Computed values

PtPbBiO6 [P312], ε_biax = +1.2% in the (0001) plane by DFT-PBEsol => mean density of states in a window of roughly ±0.2 eV centred on E_F 0.378 states/eV per atom, strain energy per atom 2.610 meV per atom, average of the two in-plane principal stresses (tension taken as positive) 2.457 GPa
Ti [P6/mmm], -2.4% strain applied along the [1-100] axis by AM05 (remark: doubtful: the average over energy may be far from the value at the Fermi level itself, and can even change the other way) => mean density of states in a window of roughly ±0.2 eV centred on E_F 0.990 states/eV per atom
Y2RuP [Amm2] by HSEsol => mean density of states in a window of roughly ±0.2 eV centred on E_F 0.411 states/eV per atom, mean Fermi velocity ⟨v_F⟩ 4.164 10⁵ m/s
TaRu3Ge2 [P4/mmm], +1.6% strain applied along the [001] axis by HSEsol => mean density of states in a window of roughly ±0.2 eV centred on E_F 0.392 states/eV per atom, stress along the uniaxial loading direction (positive for tension) 4.252 GPa
Fe3Ga [Immm], -1% strain applied along the [010] axis by LDA (VWN) => mean density of states in a window of roughly ±0.2 eV centred on E_F 0.838 states/eV per atom, mean Fermi velocity ⟨v_F⟩ 2.747 10⁵ m/s, spin polarization ratio near the Fermi energy -27.10 %, largest local spin magnetic moment μ_spin 2.263 Bohr magnetons [experimental value: unstrained Fe3Ga (Fm-3m): ordered moment = 2.18 μB (for Fe, 298 K, site D)]
Zn2SeTe [R-3m] by r2SCAN+SOC => mean density of states in a window of roughly ±0.2 eV centred on E_F 0.273 states/eV per atom
BaPt4Cd [F-43m], with the lattice vectors of BaPt4In by r2SCAN+SOC => mean density of states in a window of roughly ±0.2 eV centred on E_F 0.747 states/eV per atom
Nb3In [Cmmm] by optB86b-vdW => mean density of states in a window of roughly ±0.2 eV centred on E_F 1.008 states/eV per atom, mean Fermi velocity ⟨v_F⟩ 4.190 10⁵ m/s
CdGaSn2 [P4/mmm], with the lattice vectors of InGaSn2 by DFT (r2SCAN) (remark: doubtful) => mean density of states in a window of roughly ±0.2 eV centred on E_F 0.470 states/eV per atom, mean Fermi velocity ⟨v_F⟩ 11.02 10⁵ m/s
Rh3Zn2Sb [P-3m1], +2% strain applied along the [11-20] axis by DFT (r2SCAN) => mean density of states in a window of roughly ±0.2 eV centred on E_F 0.515 states/eV per atom, strain energy per atom 2.997 meV per atom, stress along the uniaxial loading direction (positive for tension) 3.383 GPa
TiPt2S3Se3 [P3m1], -1.5% biaxial strain in the (0001) plane by rev-vdW-DF2 => mean density of states in a window of roughly ±0.2 eV centred on E_F 0.138 states/eV per atom
ZrVN2 [Pmma], with the lattice vectors of ZrTiN2 by WC => mean density of states in a window of roughly ±0.2 eV centred on E_F 0.560 states/eV per atom, spin polarization ratio near the Fermi energy 9.64 %, largest local spin magnetic moment μ_spin 0.610 Bohr magnetons
PdAuIn2 [P4/mmm], with the lattice vectors of PdNiIn2 by DFT (LDA) => mean density of states in a window of roughly ±0.2 eV centred on E_F 0.232 states/eV per atom, mean Fermi velocity ⟨v_F⟩ 11.49 10⁵ m/s
Ti2ZrVGe2 [P-4m2] by DFT-PBEsol => mean density of states in a window of roughly ±0.2 eV centred on E_F 0.873 states/eV per atom, polycrystalline shear modulus in the Voigt-Reuss-Hill approximation 44.10 GPa, Hill-averaged Young's modulus 119.5 GPa, elastic modulus C11 161.7 GPa, elastic modulus C12 148.1 GPa, elastic modulus C13 81.14 GPa
ScZrTi2P2 [I4mm] by r2SCAN-L => mean density of states in a window of roughly ±0.2 eV centred on E_F 0.733 states/eV per atom
HfIr7 [Fm-3m] by hybrid DFT (HSE06) => mean density of states in a window of roughly ±0.2 eV centred on E_F 0.712 states/eV per atom
PdSb2 [Pnnm], -2.4% strain applied along the [010] axis by hybrid DFT (HSE06) => mean density of states in a window of roughly ±0.2 eV centred on E_F 0.306 states/eV per atom, strain energy per atom 7.070 meV per atom, stress along the uniaxial loading direction (positive for tension) -4.130 GPa
HfNb2Si2C5 [R3m] by MN15-L (remark: doubtful: the average over energy may be far from the value at the Fermi level itself, and can even change the other way) => mean density of states in a window of roughly ±0.2 eV centred on E_F 0.353 states/eV per atom
Pd3Bi [Pmmn], with the lattice vectors of Pd3Sn by DFT (r2SCAN) => mean density of states in a window of roughly ±0.2 eV centred on E_F 0.512 states/eV per atom
fluorite-type LaH2 [Fm-3m], ε_biax = +3% in the (110) plane by DFT (LDA) => mean density of states in a window of roughly ±0.2 eV centred on E_F 0.329 states/eV per atom, mean Fermi velocity ⟨v_F⟩ 4.943 10⁵ m/s, strain energy per atom 9.977 meV per atom, average of the two in-plane principal stresses (tension taken as positive) 3.876 GPa
SrCa3Pt [Pm-3m] by LDA+SOC => mean density of states in a window of roughly ±0.2 eV centred on E_F 0.644 states/eV per atom
Sc3C2 [R-3c] by WC => mean density of states in a window of roughly ±0.2 eV centred on E_F 0.723 states/eV per atom
Sc4Zr2In2ON [I4/mmm] by PBEsol+SOC => mean density of states in a window of roughly ±0.2 eV centred on E_F 0.662 states/eV per atom
Pd3Al [P63/mmc], on the lattice of Ag3Al by DFT (LDA) => mean density of states in a window of roughly ±0.2 eV centred on E_F 0.913 states/eV per atom